ordered HgS0.5Te0.5 [R-3m]
functional: PBE
remark: doubtful
formation energy: 0.0 eV per atom

ordered AlTe0.5Se0.5 [P63mc]
functional: rev-vdW-DF2
formation energy: -0.5 eV per atom

MoRuN2 [Pnnm]
functional: r2SCAN
remark: doubtful: it includes the strain energy of another functional's geometry
formation energy: 0.0 eV per atom

MnHg2Ga2 [Fmmm]
functional: vdW-DF-C09
remark: not the ground state
formation energy: 0.0 eV per atom

Au2BiInO4 [P-3m1]
functional: MACE-MPA-0 (machine-learned potential)
formation energy: -0.9 eV per atom

Sr2HfPbO6 [P4/mmm]
functional: PBEsol
formation energy: -2.6 eV per atom

ordered In0.25Al0.25Ga0.5Sb [Cm]
functional: MACE-MPA-0 (machine-learned potential)
formation energy: -0.1 eV per atom

TaHfN [P31m]
functional: PBEsol
formation energy: -1.3 eV per atom

Er4FeAl6Si6 [Im-3m]
functional: PBE
formation energy: -0.4 eV per atom

Na2CrF5 [C2/c]
functional: PBE+U
formation energy: -3.1 eV per atom

Pd3Al7 [Im-3m]
functional: r2SCAN
remark: doubtful: it includes the strain energy of another functional's geometry
formation energy: -0.5 eV per atom

ordered Zr0.5Ti0.5CoP [P-4m2]
functional: LDA
formation energy: -1.1 eV per atom